Simulation summary

Fe3Co (I4/mmm), neutral Co-on-Fe antisite (site 3 of 3), 32-atom cell, Fe-rich
functional: MACE-MPA-0 (machine-learned potential)
ΔEf: -0.1 eV

La1 Pd1 Ru1 Si2 (100) (I4̄m2, tetragonal), 10.3 Å film
functional: HSE06
remark: doubtful: it includes the strain energy of another functional's geometry
surface energy σ: 1.7 J/m²

D019 Mn₃Ga, Co_Ga, 1 in 6
functional: r2SCAN+rVV10
remark: not the ground state
density of states within about 0.4 eV of the Fermi energy: 0.673 states/eV per atom
spin polarisation in the vicinity of the Fermi level: -46.59 %
net spin magnetisation per cell: 67.22 Bohr magnetons
maximum local spin moment: 3.783 Bohr magnetons

Ag1 Al2 Ti1 (110) (P4mm, tetragonal), 10.5 Å film
functional: r2SCAN
surface energy σ: 1.3 J/m²

Bi1 O4 V1 (010) (Pbcn, orthorhombic), 5.9 Å film
functional: r2SCAN
calculated band gap Eg: 3.1 eV

Sb2 Se2 Te1 (R3m, rhombohedral), Ge_Te, 1 in 7
functional: HSE06+D3(BJ)
remark: doubtful: it includes the strain energy of another functional's geometry
substitution energy E_sub: 1.4 eV

Ag1 Na1 S4 Sn1 Zn1 (I4̄, tetragonal)
functional: LDA
formation energy: -0.7 eV atom⁻¹

TiNi5 (Cmmm), (010) surface, 5.3 Å film
functional: r2SCAN
calculated band gap Eg: 0.0 eV

CaMgS2O8 (P-3m1), Au substituting for Mg, 1 in 6
functional: revM06
calculated electronic gap between occupied and empty levels: 4.365 eV
net spin magnetisation per cell: 1 Bohr magnetons
maximum local spin moment: 0.755 Bohr magnetons

Cu1 O4 Sr1 (P1̄, triclinic)
functional: r2SCAN
calculated band gap Eg: 1.0 eV

Cd3 Mg3 Se4 Te2 (P3m1, trigonal), Sb_Te (next to 4 Cd), 1 in 8
functional: r2SCAN+D3(BJ)
remark: doubtful: the moment doesn't fit the electron count, so bands are partly filled on this k-mesh
net spin magnetisation per cell: 0.561 Bohr magnetons
maximum local spin moment: 0.170 Bohr magnetons

Y2ZnIn (Fm-3m), (110) surface, 10.3 Å film
functional: HSE06
remark: doubtful: it includes the strain energy of another functional's geometry
surface energy σ: 1.1 J/m²

Al3 Nb2 Ru6 Ti1 (I4/mmm, tetragonal), V_Ru× (next to 4 Al, 2 Nb and 2 Ti), 24-atom cell
functional: rev-vdW-DF2
density of states within about 0.4 eV of the Fermi energy: 0.366 states/eV per atom

As2 Cu1 Se1 (P3m1, trigonal), nanosheet, 1 layer
functional: rVV10
cleavage energy Ecl: 0.8 J/m²

Pb3 S2 Se1 (001) (Immm, orthorhombic), 12.7 Å film
functional: r2SCAN
surface energy σ: 0.3 J/m²

NaCl-type NpN (001), 14.4 Å film
functional: r2SCAN
vacuum work function: 2.3 eV

Ag3PO4 (P-1), Co substituting for Ag (4-fold site), 1 in 12
functional: Hartree-Fock
remark: doubtful: the moment doesn't fit the electron count, so bands are partly filled on this k-mesh
net spin magnetisation per cell: 3 Bohr magnetons
maximum local spin moment: 2.800 Bohr magnetons

Ag2 Hg1 S2 Sn1 Te2 (C2, monoclinic), Tl_Hg, 1 in 4
functional: r2SCAN
a-axis lattice constant: 13.66 Å
length of lattice vector b: 6.172 Å
c lattice constant: 6.162 Å
avg. dopant–NN distance (4 neighbors): 2.896 Å
lattice volume change on a per-atom basis: 1.602 %

Pd2 Te3 (R3̄m, rhombohedral), Te_Pd×, 35-atom cell, Te-rich
functional: PET-OMat-S (machine-learned potential)
ΔEf: 0.1 eV

Fe1 Pt2 (001) (I4/mmm, tetragonal), 22.6 Å film
functional: PBEsol
net spin moment: 1.2 μB/atom

Hf1 Mg2 Sc3 (P4/mmm, tetragonal), V_Hf×, 24-atom cell, from the pure elements
functional: r2SCAN-L
remark: doubtful: it includes the strain energy of another functional's geometry
ΔEf: 2.9 eV

Cu1 Hf1 In1 Ni1 (F4̄3m, cubic), Ti_Hf, 1 in 8
functional: r2SCAN
a-axis lattice constant: 6.261 Å
avg. dopant–NN distance (8 neighbors): 2.660 Å
lattice volume change on a per-atom basis: -0.880 %

Sb1 Sr2 (100) (I4/mmm, tetragonal), 7.4 Å film
functional: HSE06
calculated band gap Eg: 0.0 eV

Mn1 Nb2 Ta2 (I4/mmm, tetragonal), V_Ta×, 25-atom cell, from the pure elements
functional: PET-OMat-S (machine-learned potential)
ΔEf: 3.7 eV

Au2 Pr1 Si2 (100) (I4/mmm, tetragonal), 8.5 Å film
functional: PBEsol
remark: doubtful: the run may have ended in a false, metastable or unconverged electronic or spin state
density of states within about 0.2 eV of the Fermi energy: 1.871 states/eV per atom
spin polarisation in the vicinity of the Fermi level: 82.00 %

Ba2Mg2Sb3 (P-1), neutral Mg interstitial, 28-atom cell
functional: HISS
calculated largest Eg near the Fermi energy: 0.768 eV
calculated electronic gap between occupied and empty levels: 0.768 eV

BaAg2Sb2 (P4/nmm)
functional: PBEsol
bulk elastic modulus: 61 GPa

AuCu5 (Cmmm), neutral Cu vacancy (site 2 of 3), 36-atom cell, Au-rich
functional: r2SCAN
ΔEf: 1.0 eV

Ag2 Au4 Pd5 (010) (P1̄, triclinic), 4.8 Å film
functional: HSEsol
vacuum work function: 5.2 eV

LiFeAl2O6 (C2/m)
functional: r2SCAN+rVV10
remark: not the ground state
maximum local spin moment: 2.559 Bohr magnetons

Cl3 Cu1 Rb1 (C2/c, monoclinic), Hᵢ×, 40-atom cell
functional: PBEsol
net spin magnetisation per cell: 7 Bohr magnetons
maximum local spin moment: 0.501 Bohr magnetons

Al1 In3 P2 Sb2 (Pm, monoclinic), Se_P (next to 1 Al and 3 In), 1 in 8
functional: r2SCAN
substitution energy E_sub: 0.4 eV